Computed values

r2SCAN+rVV10 predicts that a top Al atom (originally bonded to 5 F) carrying 1 DME (DME = 1,2-dimethoxyethane) on α-AlF3(01-12) at its fivefold site (1.92 nm² cell) has a q_Bader(Al) of 2.66 e, a total ligand charge by Bader partitioning of 0.09 e, an outward atomic displacement of Al of 0.24 Å, a shortest Al–surface bond length of 1.76 Å and a CN of Al to the surface (remaining bonds, excluding ligands) of 5.

r²SCAN gives Al on Ta's site in Aurivillius-phase SrBi2Ta2O9 [Cmc21] (remark: this charge state isn't settled) a Q_Bader(Al), q = +4 of 2.60 e, a Q_Bader(Al), q = +2 of 2.60 e and a Q_Bader(Al), q = +1 of 2.61 e.